Simulation summary

[DD-PBE0 on HSE06 geometries] wurtzite GaN, calcium incorporated on the gallium sublattice neighboring an interstitial fluorine atom, charge -1, spin 1/2, about C1 symmetry, nucleus: Ga with 4 N at 1.89 to 1.94 Å, 1.89 Å from the atom with the most spin: nuclear quadrupole coupling constant (NQCC) of gallium-69 = 18.6 MHz, local spin population from Voronoi analysis = -0.001 electrons